First-principles data

Crystal, Space group, lab value, Theory, Result
copper molybdenum oxide (CuMoO4), "P-1, No. 2", -, r2SCAN shifted to the HSE06 gap, n_∞ 2.28; electronic dielectric constant 5.20; index of refraction at 589 nm 2.38; zero-frequency electronic birefringence Δn(0) 0.351; birefringence at 589 nm 0.432; Abbe number (ν_d) 16
half-Heusler VCoGe, -, -, r2SCAN shifted to the HSE06 gap, n_∞ 4.66; electronic dielectric constant 21.7; index of refraction at 589 nm 7.60; direct optical absorption onset E_onset at 1 μm⁻¹ 2.13 eV; calculated absorption onset energy minus bandgap 0.52 eV; direct optical absorption onset E_onset at 10 μm⁻¹ 2.19 eV
HgCdTe2, Pbcn, -, r2SCAN+rVV10 shifted to the HSE06 gap, n_∞ 2.96; electronic dielectric constant 8.79; index of refraction at 589 nm 3.49; zero-frequency electronic birefringence Δn(0) 0.361; birefringence at 589 nm 0.591; direct optical absorption onset E_onset at 1 μm⁻¹ 2.13 eV
silver bismuth sulfide (AgBiS2), "R-3m, No. 166", -, r2SCAN shifted to the HSE06 gap with spin–orbit coupling, n_∞ 4.09; electronic dielectric constant 16.7; index of refraction at 589 nm 5.05; zero-frequency electronic birefringence Δn(0) 0.263; birefringence at 589 nm 0.340; direct optical absorption onset E_onset at 1 μm⁻¹ 1.37 eV
potassium lithium zinc chloride (KLiZnCl4), "P2_1/m, No. 11", -, r2SCAN+rVV10 shifted to the HSE06 gap, n_∞ 1.67; electronic dielectric constant 2.77; index of refraction at 589 nm 1.69; zero-frequency electronic birefringence Δn(0) 0.027; birefringence at 589 nm 0.028; Abbe number (ν_d) 47
C12H14CoLiN10O2, "C2/c, No. 15", -, r2SCAN+rVV10 shifted to the HSE06 gap, n_∞ 1.62; electronic dielectric constant 2.62; index of refraction at 589 nm 1.64; zero-frequency electronic birefringence Δn(0) 0.144; birefringence at 589 nm 0.152; Abbe number (ν_d) 43
K5Mo4O14F, "C2/c, No. 15", -, r2SCAN shifted to the HSE06 gap, n_∞ 1.83; electronic dielectric constant 3.37; index of refraction at 589 nm 1.87; zero-frequency electronic birefringence Δn(0) 0.083; birefringence at 589 nm 0.093; Abbe number (ν_d) 30
MgTe2F10, "Ibam, No. 72", -, r2SCAN+rVV10 shifted to the HSE06 gap, n_∞ 1.60; electronic dielectric constant 2.57; index of refraction at 589 nm 1.62; zero-frequency electronic birefringence Δn(0) 0.053; birefringence at 589 nm 0.058; Abbe number (ν_d) 49
FeBAs2O6, "C2/c, No. 15", -, r2SCAN+U+rVV10 shifted to the HSE06 gap, n_∞ 1.97; electronic dielectric constant 3.88; index of refraction at 589 nm 2.03; zero-frequency electronic birefringence Δn(0) 0.192; birefringence at 589 nm 0.218; Abbe number (ν_d) 20
Sm3(BO3)S3, P-1, -, r2SCAN shifted to the HSE06 gap, n_∞ 2.31; electronic dielectric constant 5.33; index of refraction at 589 nm 2.42; zero-frequency electronic birefringence Δn(0) 0.061; birefringence at 589 nm 0.078; direct optical absorption onset E_onset at 1 μm⁻¹ 2.89 eV
Rb2CrBrCl3, "Aea2, No. 41", -, r2SCAN+U+rVV10 shifted to the HSE06 gap, n_∞ 1.78; electronic dielectric constant 3.16; index of refraction at 589 nm 1.89; zero-frequency electronic birefringence Δn(0) 0.134; birefringence at 589 nm 0.264; Abbe number (ν_d) 5.1
potassium lithium calcium bromide (K2LiCaBr5), "Cmc2_1, No. 36", -, r2SCAN+rVV10 shifted to the HSE06 gap, n_∞ 1.71; electronic dielectric constant 2.92; index of refraction at 589 nm 1.74; zero-frequency electronic birefringence Δn(0) 0.014; birefringence at 589 nm 0.015; Abbe number (ν_d) 38
silver aluminum sulfide (AgAlS2), "R3m, No. 160", "AgAlS2 (chalcopyrite, I-42d): refractive index = 2.3", r2SCAN shifted to the HSE06 gap, n_∞ 2.55; electronic dielectric constant 6.50; index of refraction at 589 nm 2.69; zero-frequency electronic birefringence Δn(0) 0.214; birefringence at 589 nm 0.260; Abbe number (ν_d) 13
copper chromium hafnium sulfide (CuCrHfS4), "Imma, No. 74", -, r2SCAN shifted to the HSE06 gap, n_∞ 3.11; electronic dielectric constant 9.67; index of refraction at 589 nm 3.64; zero-frequency electronic birefringence Δn(0) 0.110; birefringence at 589 nm 0.463; direct optical absorption onset E_onset at 1 μm⁻¹ 1.16 eV
Cs2RbBiCl6, P21/c, -, r2SCAN shifted to the HSE06 gap with spin–orbit coupling, n_∞ 1.76; electronic dielectric constant 3.10; index of refraction at 589 nm 1.81; zero-frequency electronic birefringence Δn(0) 0.013; birefringence at 589 nm 0.014; Abbe number (ν_d) 18
Sr3BiMnO6, P21/c, -, r2SCAN+U shifted to the HSE06 gap, n_∞ 2.02; electronic dielectric constant 4.07; index of refraction at 589 nm 2.08; zero-frequency electronic birefringence Δn(0) 0.061; birefringence at 589 nm 0.073; Abbe number (ν_d) 24